Simulation summary

| Crystal | System | Functional | Remark | Result |
|---|---|---|---|---|
| α-cristobalite SiO<sub>2</sub>(101) surface with 4.9 Si-H groups per nm² | reaction Si-H* + Hf(MeCp)2Me(OMe) → Si-OMe* + HfH(MeCp)2Me (Hf(MeCp)2Me(OMe) = methoxo(methyl)bis(methylcyclopentadienyl)hafnium), supercell area 1.63 nm², p<sub>gas</sub> = 10 Pa | transition-state theory on ωB97M-V//r2SCAN+rVV10 | r2SCAN+rVV10 missed its lab check on sticking probabilities; a lower path may exist | Arrhenius parameter E<sub>a</sub> for the rate constant from the adsorbed state at 250 °C 1.07 eV; log10 k<sub>fwd</sub> (k<sub>fwd</sub> in s⁻¹, adsorbed reactant) at 250 °C -0.3; log10(k<sub>rev</sub>/s⁻¹) at 250 °C 2.5; log10 of the reactive sticking coefficient at 250 °C -12.6 |
| clean Ru(0001) | reaction Ru(PhEt)(Et-chd) → Ru(PhEt)* + Et-chd* (Ru(PhEt)(Et-chd) = (1-ethyl-1,4-cyclohexadiene)(ethylbenzene)ruthenium) at a full inhibitor layer of (dimethylamino)trimethylsilane (bound by SiMe3(NMe2) → SiC5H14N* + ½ H2; 1.9 per nm²), supercell area 1.57 nm², p<sub>gas</sub> = 10 Pa | transition-state theory on r2SCAN+rVV10 | not checked against measurements; from a constrained structure, not a true saddle; the inhibitors move aside, over an unknown barrier; with estimated vibrations | Arrhenius parameter E<sub>a</sub> for the rate constant from the adsorbed state at 250 °C 2.68 eV; log10 k<sub>fwd</sub> (k<sub>fwd</sub> in s⁻¹, adsorbed reactant) at 250 °C -10.8 |
| bare TiN(100) | reaction [C4H9S]* + AlHMe2 → Me* + [C4H9S]AlHMe (AlHMe2 = hydridodimethylaluminium) at a full inhibitor layer of butanethiol (bound by BuSH → C4H9S* + ½ H2; 5.6 per nm²), 1.78 nm² cell, gas at 10 Pa | transition-state theory on r2SCAN+rVV10 | not checked against measurements; from a constrained structure, not a true saddle; its electronic state is in doubt; other bonds change too; the reference layer relaxed to a lower form; the top may be a constrained point on the way into the layer; with estimated vibrations | Arrhenius parameter E<sub>a</sub> for the rate constant from the adsorbed state at 250 °C 1.26 eV; log10 of the attempt frequency for reaction from the adsorbed state in s⁻¹ at 250 °C 12.1; log10 k<sub>fwd</sub> (k<sub>fwd</sub> in s⁻¹, adsorbed reactant) at 250 °C -0.1 |
| amorphous HfO<sub>2</sub> surface bearing 6.7 OH groups per nm² | reaction [C7H7N]H* + Hf(NMe2)4 → [C7H7N]Hf(NMe2)3* + HNMe2 (Hf(NMe2)4 = tetrakis(dimethylamido)hafnium) at a full inhibitor layer of p-toluidine (bound by toluidine + OH* → C7H8N* + H2O; 4.2 per nm²), less one molecule per cell,, supercell area 1.19 nm², p<sub>gas</sub> = 10 Pa | transition-state theory on r2SCAN+rVV10 | not checked against measurements; an unconfirmed saddle; one patch of a glass that a learned potential made; other bonds change too; with estimated vibrations | Arrhenius parameter E<sub>a</sub> for the rate constant from the adsorbed state at 250 °C 1.98 eV; log10 of the attempt frequency for reaction from the adsorbed state in s⁻¹ at 250 °C 9.1; log10 k<sub>fwd</sub> (k<sub>fwd</sub> in s⁻¹, adsorbed reactant) at 250 °C -10.1; log10(k<sub>rev</sub>/s⁻¹) at 250 °C 8.9; log10 of the reactive sticking coefficient at 250 °C -21.1 |
| clean W(110) | reaction HfCl4 → HfCl3* + Cl* at a full inhibitor layer of 3-hexyne (bound by hexyne → C6H9* + ½ H2; 3.4 per nm²), less one molecule per cell,, supercell area 1.48 nm², p<sub>gas</sub> = 10 Pa | transition-state theory on optB88-vdW//r2SCAN+rVV10 | not checked against measurements; from a constrained structure, not a true saddle; the top may be a constrained point on the way into the layer; with estimated vibrations | Arrhenius parameter E<sub>a</sub> for the rate constant from the adsorbed state at 250 °C 0.26 eV; log10(k<sub>rev</sub>/s⁻¹) at 250 °C 1.0 |
| clean Cu(111) | reaction [C6H6N]* + SiH3(NSi2H6) → NSi2H6* + [C6H6N]SiH3 at a full inhibitor layer of aniline (bound by aniline → C6H6N* + ½ H2; 5.4 per nm²), supercell area 1.48 nm², p<sub>gas</sub> = 10 Pa | transition-state theory on optB88-vdW//r2SCAN+rVV10 | not checked against measurements; a surface atom is drawn up, over an unknown barrier; an inhibitor lifts off the surface, over an unknown barrier; from a constrained structure, not a true saddle; with estimated vibrations | Arrhenius parameter E<sub>a</sub> for the rate constant from the adsorbed state at 250 °C 2.30 eV; log10 k<sub>fwd</sub> (k<sub>fwd</sub> in s⁻¹, adsorbed reactant) at 250 °C -12.2; log10 of the reactive sticking coefficient at 250 °C -24.6 |